Calculated properties

1. the reaction Co(acac)3(g) + 2 SiH4(g) → CoSi2(s) + 3 CH3CCH(g) + 6 CO(g) + 17/2 H2(g), acac: acetylacetonate: ωB97M(2) with measured sublimation enthalpies and rev-vdW-DF2's formation energy of the solid (remark: the same calculation in ωB97M-V missed its lab check) reaction enthalpy ΔH at T = 298 K 9.99 eV
2. wurtzite ZnO with gallium substituted on 4.17% of cation sites and a compensating cation-vacancy concentration of 2.08% of cation sites, σ = 0, Zn<sub>45</sub>Ga<sub>2</sub>O<sub>48</sub> SQS (one configuration), homogeneous P reversal, wurtzite → h-BN-like → inverted wurtzite: r²SCAN (remark: not checked against measurements) switching barrier E<sub>b</sub> 103.8 meV per formula unit, ΔE between final and initial polarization states, E<sub>final</sub> − E<sub>initial</sub>, with dopants kept on their original sites 0.5 meV per formula unit
3. a shorted capacitor of wurtzite Al0.67Sc0.33N (0001) between Ti-ended TiN(111) electrodes, 8 cation planes thick, ordered alloy with zigzag chains of the rarer cation, rock-salt TiN strained to fit the film, abrupt single-domain model, with Sc in place of all the outermost cations at its top interface: RPBE on r2SCAN+rVV10 geometries (remark: not checked against measurements; the electrode is strained by up to 5.6%; carriers spilled into the film in r2SCAN+rVV10, so barriers and fields reflect a pinned band edge, not the interface) change in mean electron barrier of both interfaces on polarization reversal (P<sub>up</sub> − P<sub>down</sub>) 0.30 eV
4. Mo(110), with half a layer of O in threefold hollows (2×1), reaction SiH3(NiPr2) → SiH3* + NiPr2* (dissociative adsorption), 1.12 nm² cell: r2SCAN+rVV10 Bader charge of reacting Mo (TS) 0.81 e, Bader charge of reacting O (TS) -1.43 e, Bader charge of reacting Si (TS) 2.89 e, Bader charge of reacting N (TS) -1.07 e
5. baddeleyite (O<sub>2</sub>Zr), complex of zirconium-site aluminum and oxygen-site nitrogen (Al<sub>Zr</sub>–N<sub>O</sub>), charge +3, spin 1/2, on the O site with 3 Zr at a mean 2.09 Å, about C1 symmetry, nucleus: N with 2 O at 1.30 to 1.35 Å, 1 Al at 1.92 Å and 1 Zr at 2.86 Å, part of the defect and with the most spin: r2SCAN on HSE06 geometries (remark: in a test radical the isotropic part was over 25% off the all-electron value) isotropic ¹⁴N hfcc 50.9 MHz, ¹⁴N anisotropic hyperfine constant b (A∥ = a + 2b) 33.7 MHz
6. cubic O<sub>3</sub>Y<sub>2</sub>, yttrium-site nickel (Ni<sub>Y</sub>), charge 0, spin 1/2, on the Y site with 6 O at a mean 2.28 Å, about Ci symmetry, nucleus: O with 1 Ni at 2.00 Å and 3 Y at 2.32 to 2.37 Å, 2.0 Å from the atom with the most spin, mean of 2 alike: HSE06 isotropic hyperfine parameter a for ¹⁷O -2.70 MHz, anisotropic ¹⁷O hyperfine coupling constant b (A∥ = a + 2b) 8.69 MHz, ¹⁷O C<sub>Q</sub> -6.10 MHz, nuclear quadrupole coupling asymmetry η 0.10, spin density integrated over the atom's Voronoi cell -0.064 electrons, integrated p spin density inside the atomic PAW sphere -0.055 electrons
7. aminated monoclinic HfO2(001), with 3.8 bridging NH2 and 3.8 bridging OH per nm², then modified (added HF: 5.7 per nm²), recoil ejection of NH3 from the surface, outward-normal kick to the whole NH<sub>3</sub>, not covalently bound, N 0.73 Å below the topmost atom, 1.06 nm² surface cell at 0 K: HSE06 on r2SCAN geometries (remark: not checked against measurements) energy to remove a neutral NH<sub>3</sub> fragment to infinity without any relaxation 0.63 eV
8. polar o-HfO<sub>2</sub> co-doped on the cation sublattice with Y (6.25%) and W (3.12%), stress-free, one Hf<sub>29</sub>Y<sub>2</sub>WO<sub>64</sub> SQS, monodomain, 1 = long axis, 3 = polarization direction with fluorite as the nonpolar reference: r²SCAN (remark: not checked against measurements) piezoelectric tensor component e<sub>33</sub> -1.36 C/m2, piezoelectric tensor component e<sub>31</sub> -2.07 C/m2, piezoelectric tensor component e<sub>32</sub> -1.55 C/m2, piezoelectric tensor component e<sub>15</sub> -0.31 C/m2, piezoelectric tensor component e<sub>24</sub> 0.63 C/m2
9. SiH<sub>2</sub>I<sub>2</sub> adsorbed on the Cl-precovered Si-terminated C54-TiSi<sub>2</sub>(111) surface (10.3 Cl/nm²), slab area 1.36 × 10⁻¹⁴ cm² per cell: r2SCAN+rVV10//rev-vdW-DF2 (remark: the same calculation in rev-vdW-DF2 missed its lab check on clean surfaces; the surface itself rearranges; the layer rearranges into a lower form than its reference; the layer has a lower arrangement that the search missed; may include a further rebuilding of the surface) surface binding energy of the adsorbate, E<sub>b</sub> (negative if bound) -0.52 eV
10. wurtzite CdS (space group P63mc), Pb on Cd's site: HSE06 PL FWHM (300 K, electron capture, initial charge +1) 0.42 eV
11. bare rutile GeO<sub>2</sub>(110), ordered monolayer of the sulfonic acid C10H5F17O3S (R-SO3H → RSO3* + H*, R = 1H,1H,2H,2H-perfluorodecyl, H* on a surface anion), areal density 3.74 nm⁻², 2-molecule supercell: rev-vdW-DF2 (remark: this kind of calculation missed its lab check; sensitive to the slab's thickness; such changes were mostly too negative) vacuum level shift ΔE<sub>vac</sub> on coating, excluding band bending -0.19 eV
12. the gas-phase ion-pair formation e⁻ + WOCl4(py) → WOCl3(py)⁺ + Cl⁻ + e⁻, py: pyridine: PBE0-D3(BJ)//ωB97X-D3(BJ) (remark: not checked against measurements) thermochemical threshold at 0 K 6.25 eV
13. uncovered Al(100) substrate, one impact of a neutral 25 eV Ar atom, incidence ⊥ surface, two top-layer Al atoms 1.06 and 1.96 Å off the incident axis, slab T = 0 K, depth from the top host atom (+ below, − above): r2SCAN molecular dynamics (remark: one trajectory, not a mean) instantaneous penetration depth of the projectile at 1.2 fs -3.72 Å, instantaneous penetration depth of the projectile at 7.1 fs -3.07 Å, instantaneous penetration depth of the projectile at 13 fs -2.42 Å, instantaneous penetration depth of the projectile at 19.1 fs -1.77 Å, instantaneous penetration depth of the projectile at 25.8 fs -1.13 Å, instantaneous penetration depth of the projectile at 27.3 fs -1.01 Å
14. La<sub>2</sub>Si<sub>2</sub>O<sub>7</sub> glass, reaction Si-O + HBr → Si-Br + H-O of one molecule with one Si-O bond, one bond chosen as representative, 1.66 Å long, coordination 4 O at the attacked Si and 2 Si at the leaving O, angle at that O 118°: r2SCAN+rVV10 (remark: a learned potential made the glass; other bonds change too) zero-point energy correction to the pre-reaction complex energy (relative to the free gas and the empty glass) 0.08 eV, ΔE<sub>ZPE</sub> for the reaction (starting from the free gas and the empty glass) 0.16 eV
15. CH<sub>2</sub>CH* → CH<sub>2</sub>C* + H* over the clean Al-terminated D023-ZrAl<sub>3</sub>(110) surface: optB88-vdW//rev-vdW-DF2 (remark: the same calculation in rev-vdW-DF2 missed its lab check) activation energy (E<sub>a</sub>) relative to the adsorbed reactant state 0.84 eV
16. Ge dangling bond backed by two Si and one Ge near the interface of SiO<sub>2</sub> on relaxed Si<sub>0.75</sub>Ge<sub>0.25</sub>(001), 1.4 Å into the Si0.75Ge0.25 from interface 1, total charge 0, reaction: Ge• + H2O → Ge-OH + H: r²SCAN (remark: one path at one site in one model; the released atom ends up bonded, not free; more than one step, with one saddle converged; the products have a lower arrangement; only H's modes are counted; not checked against measurements) zero-point energy contribution to the forward reaction barrier for hydrogen (¹H) -0.225 eV, ZPE correction to E<sub>a</sub>,fwd with D in place of H -0.159 eV, ΔZPE‡_rev (H) -0.092 eV, zero-point vibrational energy correction to the reverse activation barrier, deuterium isotope -0.065 eV, zero-point energy correction to the reaction energy, with hydrogen -0.133 eV, zero-point vibrational energy (ZPVE) correction to the energy of reaction, deuterium case -0.094 eV